According to PET-OMat-S (machine-learned potential), AuAg6In2 (space group C2/m) has a volume of 18.9 Å³/atom.
At the HSEsol+SOC level, the (001) surface of Sc2IrO6 (space group P42/mnm) (18.7 Å film) shows a work function of 4.40 eV.
At the GGA-PBEsol level, a (010)-oriented surface of monoclinic Si₂CGe (space group Cm, no. 8) (10.0 Å film) shows a surface energy of 1.07 J/m2.
According to SevenNet-l3i5 (machine-learned potential), a neutral Zr-on-Sn antisite defect (site 1 of 2) in monoclinic ZrTaSn₂S₈ (space group P2/m, no. 10) (24-atom cell, from the pure elements) (remark: doubtful: it includes the strain energy of another functional's geometry) has a formation energy of -3.35 eV.
At the LDA level, the (100) surface of Y3PSb2 (space group I4/mmm) (6.3 Å film) shows a work function of 4.11 eV.
According to HSE, Pb substituting for Pd in PdSe2 (space group Pa-3) (1 in 8) has a density of states within about 0.4 eV of the Fermi level of 0.425 states/eV per atom.
According to GGA-PBEsol, a neutral O vacancy (site 3 of 3) in β-nickel pyrophosphate (33-atom cell) (remark: not the ground state) has a net spin moment of the cell of 12 μB and a largest spin moment on one atom of 1.637 μB.
According to HSE, Nb substituting for Cr in TaCr2 (space group Fd-3m) (1 in 16) has a density of states within about 0.4 eV of the Fermi level of 0.542 states/eV per atom.
According to GGA-PBEsol, the (001) surface of GdBi (space group Fm-3m) (15.7 Å film) (remark: doubtful: the average over energy may be far from the value at the Fermi level itself, and can even change the other way) has a density of states within about 0.2 eV of the Fermi level of 0.258 states/eV per atom and a spin polarisation near the Fermi level of -29.85 %.
According to rVV10, a two-dimensional (2D) nanosheet of monoclinic HfZrS₂Se₂ (space group Cm, no. 8) (2 layers) has an electron affinity of 5.24 eV.
According to r²SCAN, a neutral Sb-on-Ta antisite defect in monoclinic Zr₅TaSb₂ (space group C2/c, no. 15) (32-atom cell) has a density of states within about 0.4 eV of the Fermi level of 0.782 states/eV per atom.
At the AM05 level, F at the O position (next to 6 Ba) in rhombohedral Ba₃NiO₄ (space group R3̄c, no. 167) (1 in 16) shows a net spin moment of the cell of 7 μB and a largest spin moment on one atom of 1.200 μB.
According to vdW-DF-cx, a (100)-oriented surface of tetragonal HfTaN (space group P4/nmm, no. 129) (4.9 Å film) (remark: doubtful: it includes the strain energy of another functional's geometry) has a surface energy of 3.02 J/m2.
According to r²SCAN, a neutral Rh-on-Fe antisite in Fe2RhPd (space group P4/mmm) (32-atom cell) has a density of states within about 0.4 eV of the Fermi level of 0.638 states/eV per atom, a spin polarisation near the Fermi level of 0.68 %, a net spin moment of the cell of 3.18 μB and a largest spin moment on one atom of 3.449 μB.
At the r²SCAN level, a (100)-oriented surface of monoclinic Ti₄Nb₂CN₅ (space group C2/m, no. 12) (13.6 Å film) shows a mean distance to the nearest neighbour of 2.090 Å, a distance between the film's outermost nuclei of 12.18 Å and a shortest distance between two atoms of 1.996 Å.
According to HSE06+D3(BJ), a two-dimensional (2D) nanosheet of monoclinic ScTeSe₄ (space group C2/m, no. 12) (1 layer) has a density of states within about 0.2 eV of the Fermi level of 0.434 states/eV per atom.